{"compound": "Cr3Se4 (chromium selenide)", "space_group": "C2/m, monoclinic", "system": "(001) slab, 16.8 Å slab", "method": "DFT-LDA", "work function [eV]": 4.94}
{"compound": "K", "system": "thin (110)-oriented layer, ≈11-Å-thick layer", "method": "WC", "work function [eV]": 2.40}
{"compound": "RuCoNiGe6 (ruthenium cobalt nickel germanide)", "space_group": "Imm2, orthorhombic", "system": "(110) slab, 13.1 Å slab", "method": "GGA-PBEsol", "work function [eV]": 4.69}
{"compound": "intermetallic Zr2Ni", "space_group": "I4/mcm, tetragonal", "system": "(101) slab, 6.0 Å slab", "method": "r²SCAN", "work function [eV]": 3.54}
{"compound": "Pt2GeSi", "space_group": "Pmc21", "system": "(010) surface, 12.2 Å film", "method": "r²SCAN", "work function [eV]": 4.68}
{"compound": "NiCuSi", "space_group": "F-43m", "system": "(110) surface, 9.5 Å film", "method": "GGA-PBEsol", "work function [eV]": 4.78}
{"compound": "ordered WSe1.75S0.25", "system": "Sb substituting for W (next to 6 Se) in a sheet, 8.33% Sb doping", "method": "GGA-PBEsol", "remark": "doubtful", "work function [eV]": 4.83}
{"compound": "rock-salt InN", "space_group": "Fm-3m, cubic", "system": "(001) slab, 7.1 Å slab", "method": "PBE+SOC", "work function [eV]": 4.20}
{"compound": "Sr", "space_group": "Im-3m", "system": "(001) surface, 11.7 Å film", "experimental value": "Sr (Fm-3m): work function = 2.74 eV (mean of literature values, surface cleanliness less certain)", "method": "r2SCAN+rVV10", "work function [eV]": 2.61}
{"compound": "Ag", "space_group": "R-3m, rhombohedral", "system": "(10-11) slab, 9.8 Å slab", "experimental value": "Ag (Fm-3m): work function = 4.7 eV (photoelectric)", "method": "DFT-LDA", "work function [eV]": 4.87}
{"compound": "face-centered cubic Pd", "system": "(110) slab, 8.4 Å slab", "experimental value": "work function = 5.2 eV (single crystal, (110) face, photoemission)", "method": "GGA-PBE", "work function [eV]": 4.78}
{"compound": "Fe3Ge (iron germanide)", "space_group": "Pm-3m, cubic", "system": "(111) slab, 10.5 Å slab", "method": "GGA-PBEsol", "work function [eV]": 4.71}
{"compound": "rock-salt TiC", "system": "(110) slab, 6.1 Å slab", "experimental value": "work function = 3.7 eV ((110) face)", "method": "GGA-PBE", "work function [eV]": 3.66}
{"compound": "ordered Sn0.5Si0.5C", "space_group": "P63mc, hexagonal", "system": "(10-10) slab, 14.5 Å slab", "method": "GGA-PBE", "work function [eV]": 4.98}
{"compound": "intermetallic AlRu", "system": "thin (110)-oriented layer, ~8 Å thick, outermost Al replaced by Zr", "method": "PW91", "work function [eV]": 4.36}
{"compound": "intermetallic TaW2", "space_group": "Fmmm, orthorhombic", "system": "(001) slab, 20.2 Å slab", "method": "GGA-PBEsol", "work function [eV]": 4.92}
{"compound": "NbSe2 (niobium selenide)", "space_group": "P63/mmc, hexagonal", "system": "ultrathin sheet, 2 layers thick", "method": "DFT-LDA", "remark": "doubtful", "work function [eV]": 5.81}
{"compound": "intermetallic CoPtNiAl3", "space_group": "C2/m, monoclinic", "system": "(110) slab, 14.6 Å slab", "method": "GGA-PBE", "work function [eV]": 4.52}
{"compound": "CoZnAsBr", "space_group": "R3m, rhombohedral", "system": "(11-20) slab, 7.0 Å slab", "method": "DFT-LDA", "work function [eV]": 4.71}
{"compound": "In2Te3 (indium telluride)", "space_group": "R-3m, rhombohedral", "system": "ultrathin sheet, 3 layers thick", "method": "PBE+D4", "work function [eV]": 5.24}
{"compound": "Ca2CuO2Cl2", "space_group": "I4/mmm, tetragonal", "system": "(100) slab, 9.6 Å slab", "method": "GGA-PBE", "work function [eV]": 4.45}
{"compound": "ordered Zr0.5Ti0.5Si", "space_group": "Pmn21, orthorhombic", "system": "(010) slab, 13.5 Å slab", "method": "r²SCAN", "work function [eV]": 2.53}
{"compound": "C49-TiSi2", "system": "(001) slab, 5.3 Å slab", "experimental value": "TiSi2 (Fddd): work function = 3.95 eV", "method": "GGA-PBEsol", "work function [eV]": 4.52}
{"compound": "Ru", "space_group": "Fm-3m", "system": "(001) surface, 9.5 Å film", "experimental value": "Ru (P63/mmc): work function = 5.52 eV ((001) face, macroscopic work function)", "method": "GGA-PBE", "work function [eV]": 4.83}
{"compound": "HfTaNbC3 (hafnium tantalum niobium carbide)", "space_group": "Imm2, orthorhombic", "system": "(010) slab, 9.0 Å slab", "method": "GGA-PBE", "work function [eV]": 3.55}
{"compound": "PtNiGe2 (platinum nickel germanide)", "space_group": "Pmc21, orthorhombic", "system": "(010) slab, 6.1 Å slab", "method": "GGA-PBEsol", "work function [eV]": 4.69}
{"compound": "WC-type NbN", "space_group": "P-6m2, hexagonal", "system": "(11-20) slab, 5.9 Å slab", "experimental value": "NbN (phase not stated): work function = 3.92 eV", "method": "RPBE", "work function [eV]": 3.88}
{"compound": "rock-salt ScSb", "system": "(001) slab, 11.8 Å slab", "method": "GGA-PBE", "work function [eV]": 4.34}
{"compound": "PdTe2 (palladium telluride)", "space_group": "Pa-3, cubic", "system": "(111) slab, 11.4 Å slab", "method": "GGA-PBE", "work function [eV]": 4.95}
{"compound": "ordered BaGe0.5Si0.5", "system": "thin (010)-oriented layer, film thickness ~8 Å, plane indexed on the ordered lattice", "method": "r²SCAN", "work function [eV]": 3.20}
{"compound": "CuSe (copper selenide)", "space_group": "P4/nmm, tetragonal", "system": "ultrathin sheet, 4 layers thick", "method": "revPBE+D3(BJ)", "work function [eV]": 5.33}
{"compound": "anti-ThCr2Si2-type La2BiO2", "system": "(100) slab, 6.1 Å slab", "method": "r²SCAN", "work function [eV]": 2.76}